- CuAu14In (Amm2): r2SCAN electrons per atom (filled shells, In 5p) 2.5, band centre from the Fermi level (filled shells, In 5p) -4.39 eV
- Y4IrTe2Se (P2/m): r²SCAN+rVV10 electrons per atom (filled shells, Te 5p) 4.6, band centre from the Fermi level (filled shells, Te 5p) -3.73 eV, electrons per atom (filled shells, Se 4p) 4.7, band centre from the Fermi level (filled shells, Se 4p) -4.76 eV
- AlIr5Y2B2 (P4/mbm): r2SCAN electrons per atom (filled shells, Y 4d) 2.2, band centre from the Fermi level (filled shells, Y 4d) -3.64 eV, electrons per atom (filled shells, Ir 5d) 7.9, band centre from the Fermi level (filled shells, Ir 5d) -3.48 eV, electrons per atom (filled shells, Al 3p) 2.3, band centre from the Fermi level (filled shells, Al 3p) -3.95 eV
- C36H12F4N4 (P-1): r²SCAN+rVV10 electrons per atom (filled shells, C 2p) 2.6, band centre from the valence band top (filled shells, C 2p) -5.28 eV, electrons per atom (filled shells, H 1s) 0.7, band centre from the valence band top (filled shells, H 1s) -5.90 eV, electrons per atom (filled shells, N 2p) 3.4, band centre from the valence band top (filled shells, N 2p) -3.73 eV
- Ga2ZnAuCa (Imm2): r2SCAN electrons per atom (filled shells, Au 5d) 9.7, band centre from the Fermi level (filled shells, Au 5d) -5.12 eV, electrons per atom (filled shells, Zn 3d) 10, band centre from the Fermi level (filled shells, Zn 3d) -7.53 eV, electrons per atom (filled shells, Ga 4s) 1.3, band centre from the Fermi level (filled shells, Ga 4s) -6.56 eV
- GaIrFeNb (F-43m): r2SCAN electrons per atom (filled shells, Nb 4d) 4.2, band centre from the Fermi level (filled shells, Nb 4d) -3.33 eV, electrons per atom (filled shells, Fe 3d) 6.8, band centre from the Fermi level (filled shells, Fe 3d) -2.06 eV, electrons per atom (filled shells, Ir 5d) 7.9, band centre from the Fermi level (filled shells, Ir 5d) -3.68 eV
- Y2TaPt9 (P4/mmm): r2SCAN electrons per atom (filled shells, Y 4d) 2.2, band centre from the Fermi level (filled shells, Y 4d) -3.49 eV, electrons per atom (filled shells, Ta 5d) 3.7, band centre from the Fermi level (filled shells, Ta 5d) -4.12 eV, electrons per atom (filled shells, Pt 5d) 9.0, band centre from the Fermi level (filled shells, Pt 5d) -3.41 eV
- Ce6B2C3Br3 (P2/m): r2SCAN electrons per atom (filled shells, Ce 5d) 2.0, band centre from the Fermi level (filled shells, Ce 5d) -2.74 eV, electrons per atom (filled shells, Ce 4f) 1.1, band centre from the Fermi level (filled shells, Ce 4f) -0.46 eV, electrons per atom (filled shells, B 2p) 2.3, band centre from the Fermi level (filled shells, B 2p) -3.70 eV
- La4Pt3Te (P63/mmc): r2SCAN electrons per atom (filled shells, Te 5s) 1.7, band centre from the Fermi level (filled shells, Te 5s) -11.58 eV, electrons per atom (filled shells, Te 5p) 4.5, band centre from the Fermi level (filled shells, Te 5p) -3.20 eV
- Bi4Rh4Nb3Li (I-42m): r2SCAN electrons per atom (filled shells, Bi 6p) 3.5, band centre from the valence band top (filled shells, Bi 6p) -3.18 eV
- Ca2PdP3 (P21/c): r2SCAN electrons per atom (filled shells, Pd 4d) 9.4, band centre from the Fermi level (filled shells, Pd 4d) -3.43 eV, electrons per atom (filled shells, P 3p) 4.0, band centre from the Fermi level (filled shells, P 3p) -3.53 eV
- Ni2ScSi2 (P4/nmm): r2SCAN electrons per atom (filled shells, Sc 3d) 1.9, band centre from the Fermi level (filled shells, Sc 3d) -2.30 eV, electrons per atom (filled shells, Ni 3d) 8.9, band centre from the Fermi level (filled shells, Ni 3d) -2.65 eV, electrons per atom (filled shells, Si 3p) 3.1, band centre from the Fermi level (filled shells, Si 3p) -4.00 eV
- In2CaSb (P4/mmm): r²SCAN+rVV10 electrons per atom (filled shells, In 5s) 1.4, band centre from the Fermi level (filled shells, In 5s) -4.94 eV, electrons per atom (filled shells, In 5p) 2.0, band centre from the Fermi level (filled shells, In 5p) -3.37 eV, electrons per atom (filled shells, Sb 5s) 1.7, band centre from the Fermi level (filled shells, Sb 5s) -9.19 eV
- IrLaAs2 (R-3m): r2SCAN electrons per atom (filled shells, La 5d) 2.1, electrons per atom (filled shells, La 4f) 0.3, band centre from the valence band top (filled shells, La 4f) -2.05 eV, electrons per atom (filled shells, Ir 5d) 7.9, band centre from the valence band top (filled shells, Ir 5d) -3.48 eV, electrons per atom (filled shells, As 4s) 1.5
- Mo2W4VNb (P-4m2): r2SCAN electrons per atom (filled shells, Nb 4d) 4.2, band centre from the Fermi level (filled shells, Nb 4d) -2.55 eV, electrons per atom (filled shells, V 3d) 3.8, band centre from the Fermi level (filled shells, V 3d) -1.76 eV, electrons per atom (filled shells, W 5d) 4.9, band centre from the Fermi level (filled shells, W 5d) -2.65 eV
- In3RuLa3Ge2 (P-62m): r2SCAN electrons per atom (filled shells, In 5s) 1.1, band centre from the Fermi level (filled shells, In 5s) -5.75 eV, electrons per atom (filled shells, In 5p) 1.9, band centre from the Fermi level (filled shells, In 5p) -2.76 eV, electrons per atom (filled shells, Ge 4s) 1.3, band centre from the Fermi level (filled shells, Ge 4s) -8.35 eV